Calculated properties

amorphous ZrF4, reaction ZrI* + 3 F* → Zr vacancy + ZrF3I(g) at a top Zr atom (originally bonded to 6 F), surface area of 1.39 nm² per cell by rev-vdW-DF2//r2SCAN+rVV10 (remark: not checked against measurements; one site of one small amorphous model) -> energy to desorb the etch product 2.35 eV
solid Mo(iPr-guan)(NtBu)2Cl, molecular solid in C2/c, primitive cell of 4 formula units, assumed to pack like the corresponding tungsten compound by PBE0-D4//rev-vdW-DF2 (remark: the same calculation in rev-vdW-DF2 missed its lab check on differences between like compounds) -> magnitude of the static lattice energy (vibrations neglected) 112.5 kJ/mol, ΔH_subl at 298 K (est., static energy less 2RT) 107.6 kJ/mol, D4 contribution to ΔE_sub (static) 121.4 kJ/mol
amorphous GaZnO_x (Ga/Zn = 2/1), O atom (bonded to 2 Ga at 1.79 to 1.82 Å), quenched, defect-free, sample ID 4 by HSE06 on r2SCAN geometries (remark: such values missed their lab check; a learned potential made the glass) -> electric quadrupole coupling constant C_Q of the O-17 nucleus 5.53 MHz
homogeneous gas reaction SiCl(CH3)3 + SiHCl → CH3Si(CH3)2SiHCl2 (bond insertion) by CCSD(T)//ωB97X-D3(BJ) -> reaction enthalpy ΔHr (298 K) -169.1 kJ/mol
amorphous InZnO_x (In/Zn = 2/1), O atom (bonded to 2 In and 2 Zn; 2.75 Å from the defect) at an O vacancy holding one H (charge -1; as H on metal; the missing O was bonded to 2 In and 2 Zn; nearest metals Zn at 2.1 Å, Zn at 2.2 Å, In at 2.5 Å, In at 2.5 Å and In at 3.2 Å) by r2SCAN (remark: such values missed their lab check; a learned potential made the glass; the structure isn't a minimum in HSE06; it may ionize in a larger cell; metals trap two of the electrons, and in HSE06 such forms are almost never as stable as charge +1; includes a lasting rearrangement of the glass) -> electric quadrupole coupling constant C_Q of the O-17 nucleus 2.31 MHz, quadrupole asymmetry parameter η 0.62
clean (0001) face of Al2O3 in the alpha phase, Ti atom (bonded to 4 F, and to 3 O of the surface) of intact adsorbed TiF4, areal coverage of 0.73 per square nanometer by r2SCAN ΔSCF on r2SCAN+rVV10 geometries (remark: not checked against measurements; partly dissociated, with a bond stretched by over 18%; less sure for a transition metal in a compound) -> Ti 2p3/2 binding-energy shift excluding final-state relaxation, relative to Ti coordinated to 4 F in gaseous TiF4 0.27 eV
amorphous mixed oxide of indium, gallium and zinc in the atomic proportions 2:1:1, O atom (bonded to 2 In and 1 Ga; 2.97 Å from the defect) at an O vacancy with one H 3.7 Å away (charge -1; as H on metal; the missing O was bonded to 1 In, 1 Ga and 1 Zn; the metals nearest to the vacant site are In at 2.2 Å, In at 2.6 Å, Ga at 3.3 Å, Zn at 3.6 Å and Ga at 3.8 Å) by HSE06 on r2SCAN geometries (remark: such values missed their lab check; a learned potential made the glass; it may ionize in a larger cell; metals trap two of the electrons, and in HSE06 such forms are almost never as stable as charge +1; includes a lasting rearrangement of the glass) -> electric quadrupole coupling constant C_Q of the O-17 nucleus 5.97 MHz
HZO (Pc), C_O-La_Hf pair, polar orthorhombic, layer-by-layer Hf/Zr ordering on (001), defect charge -1, O site (nearest neighbors: 2 Hf at 2.12–2.24 Å, 2 Zr at 2.15–2.26 Å) by r2SCAN (remark: such values missed their lab check, which had only other elements) -> initial-state chemical shift of the zirconium 3d binding energy for one atom 2.6 Å from the centre of the defect, referenced to the perfect lattice -1.00 eV, initial-state chemical shift of the zirconium 3d binding energy for one atom 2.8 Å from the centre of the defect, referenced to the perfect lattice -0.40 eV, initial-state chemical shift of the zirconium 3d binding energy for one atom 4.9 Å from the centre of the defect, referenced to the perfect lattice 0.39 eV
cadmium selenide (P63mc), B4 structure, fully relaxed (pure) shear in the (0001)[2-1-10] system by r2SCAN -> Cauchy shear stress at 21% shear strain 2.16 GPa, Cauchy shear stress at 24.5% shear strain 2.31 GPa, Cauchy shear stress at 28% shear strain 2.37 GPa, Cauchy shear stress at 31.5% shear strain 2.29 GPa
gaseous Nb(NH2)5, name: pentaamidoniobium by CCSD(T)//ωB97X-D3(BJ) (remark: not checked against measurements; spin-contaminated) -> first vertical ionization energy 8.46 eV
reaction SiF3CH3* → CH3* + SiF3* on Si/Ti-terminated C54-TiSi2(131) (axes a < b < c) by optB88-vdW//rev-vdW-DF2 (remark: not checked against measurements) -> reaction energy at infinite separation of the adsorbed species -0.26 eV
a-La2O3, reaction La-O + H2 → La-H + H-O of one molecule with one La-O bond, one site picked for a low TS, d(La–O) = 2.44 Å, CN(attacked La) = 6 O, CN(leaving O) = 4 La, ∠La–O–La = 90°, 119°, 137° to the bond by r2SCAN+rVV10 (remark: not checked against measurements; a learned potential made the glass; the search is unsure in glasses with a metal) -> reactant complex energy with respect to the isolated molecule and the empty glass 0.01 eV